Calculated properties

compound, space group, system, method, DOS near EF (about ±0.4 eV) [states/eV per atom]
C14 YOs₂, P6₃/mmc, -, SCAN, 0.821
Bi3Se4, R-3m, "neutral N interstitial, 28-atom cell", r2SCAN+D3(BJ), 0.264